{"formula": "gas-phase reaction Hf(N(CH3)2)4 → Hf(N(CH3)2)3(CH3N) + CH3", "xc": "rev-vdW-DF2//PBE0-D3(BJ)", "remark": "not checked against measurements", "enthalpy change for the reaction at 298 K [kJ mol⁻¹]": 323.5}
{"formula": "the aqueous conversion of [In(OH)2(H2O)4]⁺ (octahedral, singlet) to [In(OH)2(H2O)5]⁺ (pentagonal bipyramidal, singlet)", "case": "balanced by liquid water", "xc": "ωB97M-V/SMD//B3LYP-D4 with no outer waters", "remark": "not checked against measurements", "standard Gibbs energy difference (products − reactants) at 25 °C [kJ mol⁻¹]": 13.1}
{"formula": "Hf0.5Zr0.5O2 with tungsten on 6.25% of its cation sites and charge-compensating vacancies on 3.12% of its cation sites, in the polar orthorhombic Pca2_1 phase", "case": "fully relaxed Zr15Hf14W2O64 supercell, one special quasi-random structure", "xc": "r2SCAN meta-GGA", "remark": "not checked against measurements", "VRH bulk modulus [GPa]": 161, "modulus of rigidity (Hill average) [GPa]": 95}
{"formula": "B19 AuCd", "sg": "Pmma", "case": "r2SCAN structure, axes b < a < c", "xc": "DFT (PBEsol)", "average Fermi velocity [×10⁵ m/s]": 14.4}
{"formula": "β-ZrF4(-111)", "case": "ligand transfer F* + SiHCl(CH3)2 → Cl* + SiHF(CH3)2, which hands Cl to a top Zr atom (originally bonded to 6 F), 1.80 nm² cell", "xc": "HSE06-D3(BJ)//r2SCAN+rVV10", "remark": "r2SCAN+rVV10 missed its lab check on barriers; the barrier may be largely the molecule's release from another site", "Ea from the adsorbed state [eV]": 1.02, "energy of the transition state relative to the isolated reactants [eV]": 0.35, "activation energy of the reverse reaction, measured from the adsorbed products [eV]": 0.86, "overall barrier including desorption (largest rise from any state to a later one) [eV]": 1.02}
{"formula": "Si(100)-(2×1), with one Cl on each dimer atom", "case": "etch step (*Si)2(*SiCl)SiCl + HF(g) → (*Si)2SiClF + *SiHCl (HF breaking the Si-Si dimer bond), 1.18 nm² cell", "xc": "transition-state theory on HSE06-D3(BJ)//r2SCAN+rVV10", "remark": "r2SCAN+rVV10 missed its lab check on barriers", "log10 of the forward rate per vacant site (s⁻¹) from the gas at a reactant partial pressure of 1 Torr and 25 °C": -23.9, "log10 of the forward rate per vacant site (s⁻¹) from the gas at a reactant partial pressure of 1 Torr and 250 °C": -12.3, "log10 of the forward rate per vacant site (s⁻¹) from the gas at a reactant partial pressure of 1 Torr and 600 °C": -6.0, "log10 of the forward rate constant (s⁻¹) at 25 °C, starting from the adsorbed reactant": -17.2}
{"formula": "gas-phase electron-impact dissociative ionization IF7 + e⁻ → F⁺ + IF6 + 2e⁻", "xc": "CCSD(T)//ωB97X-D3(BJ)", "remark": "not checked against measurements", "thermochemical reaction threshold ΔE(0 K) [eV]": 19.26}
{"formula": "Si(110), with one H on each top Si atom versus amorphous SiO2 with 4.1 OH per nm²", "case": "initial uptake of AsH3 with no inhibitor, precursor pressure at the surface 10 Pa", "xc": "transition-state theory on optB88-vdW//r2SCAN+rVV10 (no better than guessing on published processes)", "remark": "r2SCAN+rVV10 missed its lab check on sticking probabilities; first steps on ideal surfaces, not a film's selectivity; one patch of a glass that a learned potential made; the limits are for a further step that takes 1 s or no time; the slab has a lower form; this approach missed its lab check on selectivity", "lower limit of log10 of the uptake rate on H-terminated Si(110) over that on SiO2 (400 °C)": 0.4, "lower limit of log10 of the uptake rate on H-terminated Si(110) over that on SiO2 (500 °C)": 0.4, "lower limit of log10 of the uptake rate on H-terminated Si(110) over that on SiO2 (600 °C)": 0.4, "upper limit of log10 of the uptake rate on H-terminated Si(110) over that on SiO2 (400 °C)": 2.3, "upper limit of log10 of the uptake rate on H-terminated Si(110) over that on SiO2 (500 °C)": 2.1, "upper limit of log10 of the uptake rate on H-terminated Si(110) over that on SiO2 (600 °C)": 1.9}
{"formula": "one scandium atom on an unsupported 1T-phase ZrS2 monolayer with one sulfur vacancy on the upper side", "xc": "HSE06+rVV10 on r2SCAN+rVV10 geometries", "remark": "the same calculation in r2SCAN+rVV10 missed its lab check; may not be converged", "saddle-point energy for passing through, measured from the free-atom limit [eV]": -2.65, "transition-state energy of through-layer migration, adatom on the pristine layer as reference [eV]": 1.70}
{"formula": "gaseous Bi(OtBu)", "case": "name: (tert-butoxo)bismuth", "xc": "ωB97M-V//ωB97X-D3(BJ)", "energy change on structural relaxation of the cation after vertical ionization [eV]": -0.15, "E(anion, optimized) − E(anion, neutral geometry) [eV]": -0.10}
{"formula": "zinc blende SiGe", "case": "H at an interstitial site (H(i)), chemically ordered alloy, total spin moment of 0 μ_B in the +1 charge state and 1 μ_B in the 0 charge state, with the 0 state in a metastable geometry", "xc": "r2SCAN meta-GGA", "remark": "one charge is never the lowest (negative U)", "total mass-weighted distortion ΔQ (+1/0) [amu^½ Å]": 0.84, "largest single-atom relaxation between charge states +1 and 0 [Å]": 0.04}
{"formula": "GaAs(110) (initially clean) + 6.7 HF(ads) per nm²", "case": "reaction HF(g) → HF(surface, split or whole), surface unit cell of 1.35 nm²", "xc": "HSE06//r2SCAN+rVV10", "remark": "r2SCAN+rVV10 missed its lab check on metals", "average ΔE of reaction over the coverage range from zero to the present coverage [eV]": -0.70, "mean energy change of the reaction on going from 4.4 nm⁻² to this coverage [eV]": -0.38}
{"formula": "SiCl2SiCl3(a) → SiCl3(a) + SiCl2(a), CoSi2(110), Co/Si termination", "xc": "RPBE//rev-vdW-DF2", "remark": "not checked against measurements", "reaction energy with each species adsorbed separately [eV]": -0.37}
{"formula": "reaction Ru(C2H5)Cp(CO)2* + O* → Ru(C2H4)Cp(CO)2* + OH* on Ru(0001) precovered with 5.0 O per nm²", "case": "1.59 nm² surface supercell", "xc": "optB88-vdW//rev-vdW-DF2", "remark": "the same calculation in rev-vdW-DF2 missed its lab check on clean surfaces' barriers", "activation energy relative to the separately adsorbed reactants [eV]": 1.73}
{"formula": "gas-phase dissociation CF2ICF2I⁻ (in loosely held pieces) → CF2I⁻ + CF2I", "case": "parent molecule: tetrafluoro-1,2-diiodoethane", "xc": "ωB97M-V//ωB97X-D3(BJ)", "remark": "not checked against measurements", "dissociation energy (T = 0 K) [eV]": 3.14}
{"formula": "AlH(N(CH3)2)* → AlH* + N(CH3)2* on the Al-terminated RuAl(100) surface", "xc": "rev-vdW-DF2", "remark": "this method missed its lab check", "transition-state energy relative to the adsorbed reactant [eV]": 1.13}
{"formula": "clean C54-TiSi2(001)", "case": "reaction [C4H10O3P]H* + Hf(NMe2)4 → [C4H10O3P]Hf(NMe2)3* + HNMe2 (Hf(NMe2)4 = tetrakis(dimethylamido)hafnium) at a full inhibitor layer of butylphosphonic acid (bound by BuPO3H2 → PC4H10O3* + H*; 3.8 per nm²), 1.57 nm² surface unit cell", "xc": "r2SCAN+rVV10", "remark": "not checked against measurements; other bonds change too; the slab has a lower form", "E(adsorbed products) − E(separated reactants) [eV]": -1.36, "net reaction energy with reactants and products at infinite separation [eV]": -0.38}
{"formula": "the aqueous reaction H2O2 + SiH(OH)(PH2)(SiH3) → H2O + Si(OH)2(PH2)(SiH3)", "case": "undissociated molecules at 1 mol/L in pure water, no explicit solvent", "xc": "ωB97M-V/SMD//B3LYP-D4", "remark": "checked against only a few measurements", "Gibbs free energy change for the reaction at 25 °C [kJ mol⁻¹]": -436.7, "change in electronic energy on reaction [kJ mol⁻¹]": -454.2}
{"formula": "wurtzite AlN", "case": "aluminum–nitrogen divacancy (VAl–VN), charge +1, spin 1/2, about C1 symmetry, nucleus: Al with 4 N at 1.87 to 1.89 Å, 1.88 Å from the atom with the most spin", "xc": "PBEsol on HSE06 geometries", "remark": "the isotropic part lacks core polarization", "²⁷Al isotropic hyperfine coupling constant [MHz]": -18.5, "b(²⁷Al) = (A∥ − A_iso)/2 [MHz]": 1.41}
{"formula": "OH-terminated amorphous Ta2O5 (4.7 OH nm⁻²)", "case": "MoCl5 adsorbed on a full inhibitor layer of (dimethylamino)trimethylsilane (bound by SiMe3(NMe2) + H* → SiC3H9* + C2H7N; 3.9 per nm²), 1.27 nm² surface unit cell", "xc": "r2SCAN+rVV10", "remark": "not checked against measurements; one patch of a glass that a learned potential made; the slab has a lower form", "molecular adsorption energy (negative if bound) [eV]": -0.52}
{"formula": "Pca2₁ ZrO2", "case": "-1% biaxially strained (111) film, homogeneous polarization reversal, O ions traversing the metal planes, Pbcm path", "xc": "DFT-LDA", "remark": "not checked against measurements", "transition-state energy for polarization switching, relative to the initial polar state [meV per formula unit]": 127.4, "c-axis spontaneous polarization, half the polarization change on switching [μC cm⁻²]": 65.0}
{"formula": "alpha-Ga2O3", "sg": "R-3c", "case": "interstitial Ta", "xc": "DD-RSH-CAM", "remark": "a lower state may be missing; spin-orbit coupling matters here, and is left out; less sure for a partly filled d or f shell; an unsure finite-size correction; the host's gap may be too wide; this method missed its lab check", "charge-state transition level (+5/+3) referenced to the VBM [eV]": 4.12, "charge-state transition level (+5/+3) under the CBM [eV]": 1.78}
{"formula": "bixbyite In2O3", "sg": "Ia-3", "case": "Cu on In's site, S6-symmetric In site, neutral, 2 unpaired electrons, 1e20 defects/cm³", "xc": "r2SCAN + T-matrix and Boltzmann transport", "remark": "this method missed its lab check; leaves out scattering by the defect's spin or reorientation", "lattice thermal conductivity at 300 K with defect scattering from the mass difference only [W/mK]": 13.1, "LTC at 300 K with the defect modelled solely by changes in interatomic force constants [W/mK]": 13.0}
{"formula": "Nb7P4", "sg": "No. 12", "case": "r²SCAN geometry, b < c < a setting", "xc": "r2SCAN meta-GGA", "average Fermi velocity [×10⁵ m/s]": 3.07}